Calculated properties

With r2SCAN, we obtain for LaCuPuS<sub>4</sub> in #2 an abs(m<sub>spin</sub>) on Pu (SOC) of 4.55 Bohr magnetons and a net spin magnetisation including spin-orbit coupling of 4.84 μB per formula unit.
Calculations on BiFeO<sub>4</sub> in #65 with r2SCAN+U yield a formation energy from the elements of -1.27 eV/atom.
With r2SCAN, we obtain for BiInO<sub>2</sub> in #166 a DOS at E<sub>F</sub> with SOC of 0.17 per eV per atom.
Calculations on Bi3FeCr2O12 in C2/c with r2SCAN+U yield a bismuth 6s occupation number per atom of 1.8, a normalized first moment of the occupied Bi 6s projected density of states about the VBM of -7.88 eV, a bismuth 6p occupation number per atom of 1.2, a normalized first moment of the occupied Bi 6p projected density of states about the VBM of -3.70 eV, an iron 3d occupation number per atom of 5.7 and a normalized first moment of the occupied Fe 3d projected density of states about the VBM of -5.42 eV.
Calculations on Ba<sub>2</sub>SrGa in #123 with r2SCAN yield a formation energy from the elements of -0.22 eV/atom.
With r2SCAN+U, we obtain for Rb<sub>2</sub>V<sub>3</sub>MoF<sub>12</sub> in #166 a closest V–F contact distance of 2.00 Å, a closest Mo–F contact distance of 2.06 Å and a closest Rb–F contact distance of 3.16 Å.
Calculations on Cs3Mo2O7Br in P63/mmc with r2SCAN yield a cesium 5p occupation number per atom of 6.0, a normalized first moment of the occupied Cs 5p projected density of states about the VBM of -6.35 eV, a molybdenum 4d occupation number per atom of 3.5, a normalized first moment of the occupied Mo 4d projected density of states about the VBM of -4.14 eV, an oxygen 2p occupation number per atom of 4.8 and a normalized first moment of the occupied O 2p projected density of states about the VBM of -2.55 eV.
With r2SCAN+rVV10, we obtain for Rb3VO3S in R3c an electron density-of-states effective mass of 9.7 m_0, an electron effective density of states (Nc) at 300 K of 7.6e+20 per cm³, a ΔE to next CB of 0.00 eV, an effective hole mass of 21 m_0, an effective hole mass for density of states calculations of 21 m_0 and a VB effective density of states at 300 K of 2.5e+21 per cm³.
With r2SCAN+rVV10, we obtain for Na<sub>3</sub>LuBr<sub>6</sub> in #163 an energy offset between the first and second valence bands of 0.00 eV.
With r2SCAN, we obtain for Sr2Mg5Al5 in Pmmm a lightness (L*) of 85, an a* of 0.00, a CIELAB b* of -2 and a CIELAB chroma C* of 2.
With r2SCAN+rVV10, we obtain for Pb<sub>2</sub>AsAt in #166 a bandgap calculated with spin–orbit coupling (SOC) of 0.00 eV.
Calculations on K2CdFeCl6 in P-1 with r2SCAN+U+rVV10 yield a formation energy from the elements of -1.68 eV/atom.
Calculations on Ca<sub>3</sub>ZnSc<sub>3</sub>S<sub>8</sub> in #166 with r2SCAN yield a N(E<sub>F</sub>) of 0.23 per eV per atom.
With r2SCAN, we obtain for Na3LiCe2O6 in C2/m a formation energy from the elements of -2.68 eV/atom.
Calculations on V<sub>2</sub>W<sub>3</sub>Cr<sub>4</sub> in #164 with r2SCAN yield a magnetization M of 0.00 μ_B/atom.
With r2SCAN, we obtain for Y<sub>2</sub>Ti<sub>2</sub>Ge<sub>2</sub>N in #139 a saturation magnetisation μ_0M_s of 0.24 T and a spin polarization at the Fermi level of 32 %.